Calculated properties

compound	space group	case	functional	remark	result
ZrHfS3Te	Cm	-	rev-vdW-DF2	-	formation energy -1.49 eV/atom
HgSnBi2	Fm-3m, cubic	-	HSE06	-	calculated band gap 0.00 eV
(10-10) Hf2Ni4ZnAl surface	P-3m1, trigonal	10.5 Å slab	PBEsol	-	work function 3.92 eV
(111) Ti6Sn2O surface	Fm-3m, cubic	9.5 Å slab	HSE06	-	density of states within about 0.2 eV of the Fermi level 0.780 states/eV per atom
(001) InTaO4 surface	C2/m, monoclinic	6.6 Å slab	PBEsol	-	ionization energy 8.00 eV
Hf2ZrTi3N6	P3m1, trigonal	Ta_Hf center (site 2 of 2), substitution level 1/8	r2SCAN+D3(BJ)	doubtful: the average over energy may be far from the value at the Fermi level itself, and can even change the other way	density of states within about 0.4 eV of the Fermi level 0.312 states/eV per atom
B6N5P	Pmm2	neutral B vacancy (site 2 of 4), 48-atom cell, from the pure elements	PBEsol	-	formation energy 4.94 eV
Ba2CaPd3Bi4	P-4m2, tetragonal	-	LDA	-	density of states within about 0.4 eV of the Fermi level 0.475 states/eV per atom
Ni2PtAg5	Cmmm, orthorhombic	-	EAM (force field)	-	volume 15.3 Å³/atom
MgLaPd2Al	P4/nmm, tetragonal	-	r2SCAN	-	formation energy -0.78 eV/atom
(010) WMo2Ge6 surface	Immm, orthorhombic	4.1 Å slab	HSEsol	-	calculated band gap 0.00 eV
NbCoSi	F-43m, cubic	-	HSE06	-	calculated widest gap near the Fermi level 1.567 eV; calculated gap between filled and empty levels 1.567 eV
MgCd2SSe2	P3m1, trigonal	Bi_Se center (next to 3 Cd and 3 Mg), substitution level 1/18	LDA	doubtful: it includes the strain energy of another functional's geometry	substitution energy 3.00 eV
ordered Ba0.5Sr0.5PdZn	P-3m1, trigonal	Mg_Zn center, substitution level 1/8	optB88-vdW	-	density of states within about 0.4 eV of the Fermi level 0.415 states/eV per atom
(100) CaRhGa3 surface	I4mm, tetragonal	10.5 Å slab	r2SCAN+rVV10	-	density of states within about 0.2 eV of the Fermi level 0.478 states/eV per atom
Ti2SnPtS8	P3m1	neutral Pt-on-Ti antisite (site 1 of 2), 36-atom cell, from the pure elements	r2SCAN	doubtful: it includes the strain energy of another functional's geometry	formation energy 3.63 eV